| Crystal | System | Functional | Remark | Bond distance of the new Si–Br bond in the final state [angstrom] |
|---|---|---|---|---|
| (2×1)-reconstructed Si(100) carrying one Cl on every dimer atom | etch step (*Si)2SiCl2 + Br(g) → (*Si)SiBrCl2 + *Si• (Br• breaking the Si-Si back bond; once the site has reacted with 1 Cl2), 1.18 nm² surface cell | r2SCAN+rVV10 | includes the strain of a crowded layer; the path was followed in a higher electronic state | 2.22 |